Computed values

formula  space group  case  theory  remark  result
CsLiHgTe2  I-4m2  Ba substitutional on Cs, at the defect's most favorable μ limit  r²SCAN+rVV10 with HSE06 band edges  -  formation energy with Fermi level in mid gap 0.53 eV
LiTa3O8  C2/c  Ce on Li's site  r²SCAN with HSE06 band edges  further charges may be stable  unpaired electrons (charge +3) 0.00; unpaired electrons (charge +2) 1
aluminum nitride  -  pair made of a Hf substitutional on Al and a Zr substitutional on Al  DFT (r2SCAN)  -  transition level above valence band (+2/+1) 2.96 eV; transition level above valence band (+1/0) 3.60 eV; transition level above valence band (0/-1) 4.38 eV
BiCr3(BO3)4  R32  (11-23) surface, ending in O (out of BO) over half a plane of B, Bi, half a plane of O, O, O (out of 3 O), half a plane of Cr, BO, 2 O, half a plane of O and Cr, from the bulk band edges  hybrid DFT (HSE06)  -  electron affinity 2.21 eV
high-temperature La2WO6  -  Cl substitutional on O, 2a position with (x, y, z) = (0, 0.45, 0.54)  r²SCAN with HSE06 band edges  further charges may be stable  zero phonon line (hole capture at charge 0) 3.29 eV; relaxation energy (hole capture at charge 0) 0.96 eV; mean phonon energy (hole capture at charge 0) 68 meV; lower bound on the Huang Rhys factor (hole capture at charge 0) 14.0; classical barrier to nonradiative capture (hole capture at charge 0) 1.43 eV; emission peak if radiative (hole capture at charge 0) 2.34 eV
Li4Ca2MgSi2N6  C2/m  missing Li atom  r²SCAN with HSE06 band edges  further charges may be stable  emission width at 300 K (electron capture at charge 0) 0.61 eV
FeCo3Ga2  P-3m1  (0001) facet, half a layer of Co termination above Ga  DFT (r2SCAN)  -  work function 4.40 eV
HfNiZn5  P4/mmm  (001) surface, ending in half a plane of Ni over 2 Zn  DFT (r2SCAN)  -  outer atoms move out from slab middle (Ni) -0.54 Å
CuMnO3F  Imma  -  DFT (r2SCAN)  -  net magnetic moment 0.00 μB/atom
PbTi2O6  C2/m  Pb self-interstitial  r²SCAN with HSE06 band edges  further charges may be stable  transition level above valence band (+4/+3) 2.07 eV; transition level below conduction band (+4/+3) 0.15 eV; transition level above valence band (+3/+2) 2.14 eV; transition level below conduction band (+3/+2) 0.09 eV; transition level above valence band (+2/+1) 2.19 eV; transition level below conduction band (+2/+1) 0.04 eV
diamond cubic Si  Fd-3m  Zn on Si's site next to interstitial Co  hybrid DFT (HSE06)  -  net spin moment (charge +1) 0 μB; net spin moment (charge -1) 2 μB
ZnInAsTe  R3m  (01-18) facet, half a layer of InAs termination above ZnTe, from the bulk band edges  r²SCAN+rVV10  -  electron affinity 4.56 eV
Mo2Ir3B5  Imm2  (031) facet, Ir termination above B, Ir, B, Ir and 2 B  DFT (r2SCAN)  -  work function 5.01 eV
LaY3Se6  P21/m  (100) surface, ending in Se over Y, from the bulk band edges  hybrid DFT (HSE06)  -  ionization energy 5.34 eV
Ba2CaC6O6N6  R-3  missing N atom  r²SCAN with HSE06 band edges  further charges may be stable  unpaired electrons (charge +1) 0.00; unpaired electrons (charge 0) 1; unpaired electrons (charge -1) 0.00
cesium thiocyanate  Pnma  (001) facet, S termination above Cs  r²SCAN+rVV10  -  outer atoms move out from slab middle (S) -0.05 Å
TaW  Imma  (011) surface, ending in Ta over W  DFT (r2SCAN)  -  outer atoms move out from slab middle (Ta) -0.14 Å
La3Au3Bi4  I-43d  Zr substitutional on La, at the defect's most favorable μ limit  r²SCAN+rVV10 with HSE06 band edges  -  formation energy with Fermi level in mid gap 0.86 eV
Ba3In2O6  I4/mmm  O vacancy hopping, ion charge: -2, path: the easiest that leads in all three directions  r²SCAN on a learned potential's paths  -  migration barrier in all three directions 2.68 eV
Sr2GaAsSe5  Cmc21  (010) facet, half a layer of Se termination above Se, from the bulk band edges  hybrid DFT (HSE06)  -  ionization energy 5.97 eV
α-quartz-type boron arsenate  -  H interstitial  DD-RSH-CAM  -  transition level above valence band (+1/-1) 5.70 eV; transition level below conduction band (+1/-1) 3.28 eV
alpha-Al2O3  R-3c  C on Al's site next to interstitial O  DFT (r2SCAN)  -  transition level above valence band (+2/+1) 0.86 eV; transition level above valence band (+1/-1) 2.09 eV; transition level above valence band (-1/-3) 4.62 eV
TiFeIrAl  F-43m  missing Al atom, at the defect's most favorable μ limit  r²SCAN with HSE06 band edges  -  formation energy with Fermi level at valence band top (charge 0) 5.03 eV; formation energy with Fermi level at valence band top (charge -1) 5.03 eV; formation energy with Fermi level at valence band top (charge -2) 5.05 eV; formation energy with Fermi level at valence band top (charge -3) 5.08 eV
lithium tantalate  Pnma  N substitutional on O, 8d site (0.2, 0.6, 0.71)  r²SCAN with HSE06 band edges  -  emission width at 300 K (electron capture at charge 0) 0.74 eV
AgZn3GaS5  P1  Ni substitutional on Zn, 1a position with (x, y, z) = (0.01, 0.79, 0.41)  hybrid DFT (HSE06)  further charges may be stable  transition level above valence band (0/-1) 1.93 eV; transition level below conduction band (0/-1) 0.92 eV
Sc0.233Y0.767S  Fm-3m  statistically disordered mixed crystal  DFT (r2SCAN)  -  formation energy -2.21 eV/atom
Mo3NiB3  Cmcm  (001) facet, half a layer of Ni termination above MoB  DFT (r2SCAN)  -  work function 4.66 eV
monoclinic wolframite-type copper tungstate  -  (110) facet, O termination above O  DFT (r2SCAN)  -  empty surface states below conduction bottom 0.26 eV; tensile surface stress averaged over directions 3.0 N/m
Be4Te3Se  P-4m2  Te vacancy, site 2f at 0.5 0.5 0.26  r²SCAN with HSE06 band edges  further charges may be stable  transition level above valence band (+2/+1) 1.23 eV; transition level below conduction band (+2/+1) 1.40 eV; transition level above valence band (+1/0) 1.36 eV; transition level below conduction band (+1/0) 1.26 eV
BaMgAsF  P4/nmm  As vacancy  hybrid DFT (HSE06)  further charges may be stable  transition level above valence band (+3/+2) 0.02 eV; transition level below conduction band (+3/+2) 2.18 eV; transition level above valence band (+2/+1) 0.52 eV; transition level below conduction band (+2/+1) 1.68 eV; transition level above valence band (+1/0) 1.97 eV; transition level below conduction band (+1/0) 0.23 eV
Sm(SeO3)Cl  Pnma  Mg on Sm's site, in equilibrium with the phases into which the crystal would decompose  r²SCAN with HSE06 band edges  further charges may be stable  formation energy with Fermi level in mid gap 0.71 eV
SrSiO3  Pm-3m  interstitial O  hybrid DFT (HSE06)  -  transition level above valence band (0/-2) 4.33 eV; transition level below conduction band (0/-2) 0.39 eV